At the r²SCAN level, HfTa₃SiC₂ in Cmcm, #63 (same cell size and shape as HfZr₃SiC₂) shows a mean nearest-neighbor separation of 2.356 Å and an average distance from the Ta site to its first coordination shell of 2.308 Å. According to r²SCAN, BaSrGa₂ intermetallic in P1̄, #2 (P1̄ site ordering, fraction of unlike pairs = 67%) has a mean nearest-neighbor separation of 2.976 Å. At the r²SCAN level, lead mercury zinc selenide (Pb₂Hg₂ZnSe₅) in I4̄m2, #119 (same cell size and shape as Cd₂Hg₂ZnSe₅) shows a mean nearest-neighbor separation of 2.568 Å and a Pb-site bond length averaged over the 4 nearest neighbours of 2.819 Å. According to r²SCAN, vanadium dioxide in C2/m, #12 (same cell size and shape as MnO₂) has a mean nearest-neighbor separation of 1.849 Å and a V-site bond length averaged over the 6 nearest neighbours of 1.896 Å. According to HSE, CsPo in Pbam (+3% biaxial strain in the (001) plane, other dimensions held) has a mean nearest-neighbor separation of 3.475 Å, a minimum distance from Po to its nearest neighbors of 2.983 Å and a longest Po–neighbour distance in the first coordination sphere of 2.983 Å. At the r2SCAN+D3(BJ) level, zirconium triselenide in Cmcm, #63 (same cell size and shape as TiSe₃) shows a mean nearest-neighbor separation of 2.538 Å and a Zr-site bond length averaged over the 8 nearest neighbours of 2.726 Å. According to r²SCAN, CuAuSn intermetallic in I4/mmm, #139 (+3.6% strain along the [100] axis, no transverse cell relaxation) has a mean nearest-neighbor separation of 2.697 Å, a minimum distance from Au to its nearest neighbors of 2.644 Å and a longest Au–neighbour distance in the first coordination sphere of 2.982 Å. According to GGA-PBEsol, bismuth-IV in Cmce, #64 (+4.5% strain along the [001] axis, no transverse cell relaxation) has a mean nearest-neighbor separation of 3.322 Å, a minimum distance from Bi to its nearest neighbors of 3.267 Å and a longest Bi–neighbour distance in the first coordination sphere of 3.741 Å. At the rev-vdW-DF2 level, PdS2Br6 in P-1 (on the lattice of PdS2Cl6) shows a mean nearest-neighbor separation of 2.287 Å and an average distance from the Br site to its first coordination shell of 2.308 Å. At the HSE level, Sr₂CoZnO₂S₂ in P3m1, #156 (same cell size and shape as Sr₂CoZnO₂Se₂) shows a mean nearest-neighbor separation of 2.179 Å and a S-site bond length averaged over the 3 nearest neighbours of 2.472 Å. At the GGA-PBEsol level, NbPt intermetallic in Pnma, #62 (same cell size and shape as NbCo) shows a mean nearest-neighbor separation of 2.522 Å and an average distance from the Pt site to its first coordination shell of 2.696 Å. According to GGA-PBEsol, Pt₄Mn₃Fe intermetallic in I4/mmm, #139 (same cell size and shape as Ni₄Mn₃Fe) has a mean nearest-neighbor separation of 2.487 Å and a Pt-site bond length averaged over the 12 nearest neighbours of 2.545 Å. At the r²SCAN level, Ga3Al4P6Sb in R3m (on the lattice of Ga3Al4P6As) shows a mean nearest-neighbor separation of 2.352 Å and a Sb-site bond length averaged over the 4 nearest neighbours of 2.525 Å. At the r²SCAN level, Nb₂AlW₁₂ intermetallic in I4/m, #87 (applied [110]–[001] shear of +1.5%) shows a mean nearest-neighbor separation of 2.719 Å, a minimum distance from Nb to its nearest neighbors of 2.744 Å and a longest Nb–neighbour distance in the first coordination sphere of 3.235 Å. At the r2SCAN+D3(BJ) level, SOI2 in P21/m (on the lattice of SOBr2) shows a mean nearest-neighbor separation of 2.006 Å and an average distance from the I site to its first coordination shell of 2.557 Å. According to r²SCAN, a freestanding sheet of cadmium chloride has a mean nearest-neighbor separation of 2.651 Å, a thickness t measured between outermost atomic centres of 2.888 Å, a lattice parameter along the a axis of 3.850 Å and a Cl-site bond length averaged over the 3 nearest neighbours of 2.651 Å.